First-principles data

CHCHCHCHCHCH* on Cu(111) | rev-vdW-DF2 | shortest interfacial C–Cu bond, adsorbate C to surface Cu 1.97 Å | length of the longest C-C bond within the adsorbed species 1.46 Å